{"compound": "TiRu3Al5 intermetallic", "space_group": "Imm2, #44", "method": "r2SCAN", "E_f [eV/atom]": -0.4}
{"compound": "Sc3NbCo4", "space_group": "P4/mmm", "method": "BEEF-vdW", "remark": "doubtful: it includes the strain energy of another functional's geometry", "E_f [eV/atom]": -0.3}
{"compound": "magnesium cadmium hydride Mg2CdH6", "space_group": "Fm-3m, #225", "method": "PET-OMat-S (machine-learned potential)", "E_f [eV/atom]": 0.4}
{"compound": "CdSc4Sb4Se", "space_group": "R3m, #160", "method": "PET-MAD-S 1.6 (machine-learned potential)", "E_f [eV/atom]": -0.7}
{"compound": "Ni3Ag3Ga2 intermetallic", "space_group": "Pmmm, #47", "method": "MACE-MPA-0 (machine-learned potential)", "E_f [eV/atom]": 0.0}
{"compound": "CsS3Cl", "space_group": "R3m", "method": "AM05", "E_f [eV/atom]": -0.5}
{"compound": "magnesium tin sulfide MgSnS2", "space_group": "Pmm2, #25", "method": "r2SCAN", "E_f [eV/atom]": -1.0}
{"compound": "titanium tin oxide TiSn2O6", "space_group": "P-31m, #162", "method": "MACE-MPA-0 (machine-learned potential)", "E_f [eV/atom]": -2.1}
{"compound": "Zr3Ti5Si8", "space_group": "Pm", "method": "mBEEF", "remark": "doubtful: it includes the strain energy of another functional's geometry", "E_f [eV/atom]": -0.8}
{"compound": "Sr2SnS3", "space_group": "C2/c", "method": "r2SCAN", "E_f [eV/atom]": -1.8}
{"compound": "CrCo2 intermetallic", "space_group": "Pnma, #62", "method": "vdW-DF", "remark": "doubtful: it includes the strain energy of another functional's geometry", "E_f [eV/atom]": 0.1}
{"compound": "Zn8Te3Se5", "space_group": "Cm", "method": "LDA", "remark": "doubtful: it includes the strain energy of another functional's geometry", "E_f [eV/atom]": -0.4}
{"compound": "ordered Sn0.1Si0.4Ge0.5", "space_group": "Imm2, #44", "method": "PBEsol", "E_f [eV/atom]": 0.1}
{"compound": "HfTaZr intermetallic", "space_group": "Imma, #74", "method": "r2SCAN", "E_f [eV/atom]": 0.3}
{"compound": "CaYSeS", "space_group": "R3m, #160", "method": "BEEF-vdW", "E_f [eV/atom]": -2.0}
{"compound": "chalcopyrite CdSnAs2", "method": "optPBE-vdW", "E_f [eV/atom]": -0.1, "measured": "formation enthalpy = -60.7 kJ/mol"}